Simulation summary

Formula, Space group, System, Method, Remark, Isotropic ²⁹Si hyperfine coupling a [MHz], Axial ²⁹Si hyperfine coupling b (A∥ = a + 2b) [MHz]
4H-SiC, P63mc, "B on C's site next to Si on C's site, 4H polytype, charge 0, spin 1/2, on the quasi-cubic site of C and the quasi-cubic site of C, about C1 symmetry, nucleus: Si with 4 C at 1.88 to 1.89 Å, 4.78 Å from the atom with the most spin", PBEsol on HSE06 geometries, the isotropic part lacks core polarization, -9.96, -1.81